Calculated properties

Task: estimate the r2SCAN result for NbVNi3 (Cmcm).
Answer: calculated band gap 0.00 eV

Q: What does r2SCAN give for Fe2CoRh8 (C2/m)?
A: The calculated band gap is 0.00 eV.

Task: estimate the GW (G0W0 from r2SCAN) result for Y3O4Cl (Cmcm).
Answer: calculated band gap 6.36 eV

Q: What does r2SCAN+rVV10 give for PtI3 (C2/c)?
A: The calculated band gap is 0.46 eV.

Task: estimate the r2SCAN result for GaPdMg (Pnma).
Answer: calculated band gap 0.00 eV

Task: estimate the HSE06 result for AcO2H (P21).
Answer: calculated band gap 5.00 eV

Q: What does HSE06 give for ThGa2Br6 (Pnnm)?
A: The calculated band gap is 3.56 eV.

Task: estimate the HSE06 result for Co6FeZr2 (C2/m).
Answer: calculated band gap 0.00 eV